First-principles data

r2SCAN+rVV10 gives a shorted capacitor of monoclinic (P21/c) Hf0.5Zr0.5O2 (001) between W(110) electrodes (8 cation planes thick, ordered alloy, clamped to the polar phase's lattice, twofold axis a along the polar phase's long axis, bcc W strained to fit the film, abrupt single-domain model, at the narrower of its two interfaces) (remark: not checked against measurements; the film reconstructed here) an interfacial separation (outermost film cations to first electrode plane) of 2.75 Å, a buckling of the first electrode layer of 0.30 Å, an area-normalized Bader charge of the adjacent half-electrode of 1.49 e/nm², a Bader atomic charge averaged over the film's outermost O atoms of -1.27 e and a greatest out-of-plane protrusion of the film's O atoms past its interfacial cation layer of 1.23 Å.